transition-state theory on rev-vdW-DF2//r2SCAN+rVV10 gives the reaction C5H9O2* + H2O → tBuCOOH + OH* at a full inhibitor layer of pivalic acid (bound by tBuCOOH + NH2* → C5H9O2* + NH3; 3.4 per nm²) on amorphous Si<sub>3</sub>N<sub>4</sub>, surface groups: 4.3 NH<sub>2</sub>/nm² + 4.3 NH/nm² (1.16 nm² supercell, gas pressure 10 Pa) (remark: r2SCAN+rVV10 missed its lab check on layers' densities and losses; a higher saddle may lie on the way; its edge-sharing tetrahedra may be unusually reactive; one patch of a glass that a learned potential made; the slab has a lower form) an Arrhenius parameter E<sub>a</sub> for the rate constant from the adsorbed state at 250 °C of 0.89 eV, a log10 k<sub>fwd</sub> (k<sub>fwd</sub> in s⁻¹, adsorbed reactant) at 250 °C of 2.7, a base-10 logarithm of the reverse rate coefficient in s⁻¹ at 250 °C of -3.2 and a log10 of the reaction probability per surface collision at 250 °C of -11.3.

transition-state theory on rev-vdW-DF2//r2SCAN+rVV10 gives the reaction OctSH → C8H17S* + H* (by S-H scission, opening one of the surface's Si-O bonds; OctSH = 1-octanethiol) on methylated amorphous SiO2 (a model of SiOCH), with 2.8 Si-CH3 and 1.4 OH per nm² (2.90 nm² cell, gas at 10 Pa) (remark: this method missed its lab check on sticking probabilities; one patch of a glass that a learned potential made; the slab may have a lower form) an Arrhenius parameter E<sub>a</sub> for the rate constant from the adsorbed state at 250 °C of 1.36 eV, a log10 k<sub>fwd</sub> (k<sub>fwd</sub> in s⁻¹, adsorbed reactant) at 250 °C of -0.8, a base-10 logarithm of the reverse rate coefficient in s⁻¹ at 250 °C of 5.0 and a log10 of the forward rate per site in s⁻¹ at 250 °C, ignoring the reverse reaction of -8.2.

transition-state theory on HSE06-D3(BJ)//r2SCAN+rVV10 gives the reaction [C2H5O]* + Ru(tmm)(CO)3 → [C2H5O]Ru(tmm)(CO)2* + CO (Ru(tmm)(CO)3 = tricarbonyl(trimethylenemethane)ruthenium) at a full inhibitor layer of ethanol (bound by EtOH + OH* → C2H5O* + H2O; 5.4 per nm²), less one molecule per cell, on amorphous Al<sub>2</sub>O<sub>3</sub> with 7.2 OH/nm² (1.11 nm² supercell, gas pressure 10 Pa) (remark: not checked against measurements; a spectator ligand has slipped on or left its metal; from a constrained structure, not a true saddle; one patch of a glass that a learned potential made; the slab has a lower form; the true top may be higher; with estimated vibrations) an Arrhenius parameter E<sub>a</sub> for the rate constant from the adsorbed state at 250 °C of 2.49 eV, a log10 k<sub>fwd</sub> (k<sub>fwd</sub> in s⁻¹, adsorbed reactant) at 250 °C of -10.9 and a log10 of the reaction probability per surface collision at 250 °C of -22.2.

transition-state theory on rev-vdW-DF2//r2SCAN+rVV10 predicts that the reaction [C4H10O3P]H* + HfI4 → [C4H10O3P]HfI3* + HI at a full inhibitor layer of butylphosphonic acid (bound by BuPO3H2 + OH* → PC4H10O3* + H2O; 3.3 per nm²) on amorphous HfO<sub>2</sub> with 6.7 OH/nm² (1.19 nm² supercell, gas pressure 10 Pa) (remark: not checked against measurements; from a constrained structure, not a true saddle; one patch of a glass that a learned potential made; the top may be a constrained point on the way into the layer; with estimated vibrations) has an Arrhenius parameter E<sub>a</sub> for the rate constant from the adsorbed state at 250 °C of 0.37 eV, a log10 k<sub>fwd</sub> (k<sub>fwd</sub> in s⁻¹, adsorbed reactant) at 250 °C of 8.5, a base-10 logarithm of the reverse rate coefficient in s⁻¹ at 250 °C of 8.4 and a log10 of the reaction probability per surface collision at 250 °C of -5.3.